CdZnHg₂SeTe₃ [No. 8] by DFT (PBEsol) → GH 15.55 GPa, isotropic Young's modulus in the Voigt–Reuss–Hill (VRH) scheme 41.84 GPa, maximum zone-centre phonon frequency ω_max of the modelled cell 188.9 cm-1, CdHg₃SeTe₃–CdZn₃SeTe₃ mixing energy (R3m endmembers as reference) 3.758 meV/atom, Poisson's ratio (Voigt–Reuss–Hill average) 0.345, polycrystalline longitudinal sound velocity 3.082 km/s
IrCo₃GeSi₃ [No. 146] by DFT (PBEsol) → GH 98.66 GPa, isotropic Young's modulus in the Voigt–Reuss–Hill (VRH) scheme 259.6 GPa, stiffness matrix element C11 357.7 GPa, stiffness matrix element C12 166.7 GPa, stiffness matrix element C13 165.6 GPa, stiffness matrix element C33 399.3 GPa